DFT results

We ran PBEsol on rescaled r2SCAN geometries on one O atom captured by the Si monovacancy in cubic NiSi$_{2}$ [Fm$\bar{3}$m, #225] (O coordinated by 1 Si and 2 Ni, vacancy formation energy included, O from H$_{2}$O releasing H$_{2}$, removed Si referenced to elemental Si) (remark: not checked against measurements) and found that its E$_{sol}$ (no ZPE) is 2.06 eV and its impurity solution energy after r2SCAN zero-point correction is 1.83 eV.

We ran HSE06 on r2SCAN geometries on an Na atom dissolved interstitially in amorphous HfO$_{2}$ (net charge +1, Fermi energy at midgap, cell average over ground-state sites) (remark: not checked against measurements; a learned potential made the glass; the glass settled further in some cells) and found that its solution energy (atomic Na reference) is -2.61 eV.